DFT results

Task: estimate the r2SCAN+rVV10 result for In in No. 64.
Answer: bulk modulus B_0 43 GPa
In experiments on In (I4/mmm), the bulk modulus is 41 GPa (298 K).

Q: What does r2SCAN+rVV10 give for Li2GeSe3 in No. 9?
A: The bulk modulus B_0 is 32 GPa.

Q: What does r2SCAN give for PdCs2Si5Se4S8 in No. 140?
A: The bulk modulus B_0 is 12 GPa.

Task: estimate the r2SCAN result for Li2Sr4(O2)5 in P21/c.
Answer: bulk modulus B_0 65 GPa

Q: What does r2SCAN+rVV10 give for RhBa2H2 in No. 139?
A: The bulk modulus B_0 is 21 GPa.

Task: estimate the r2SCAN+U result for NiCu8Ca7O16 in No. 38.
Answer: bulk modulus B_0 122 GPa

Task: estimate the r2SCAN result for Na3Sb3O14As2 in No. 14.
Answer: bulk modulus B_0 94 GPa

Task: estimate the r2SCAN result for Ga4Ni7Si3 in No. 146.
Answer: bulk modulus B_0 181 GPa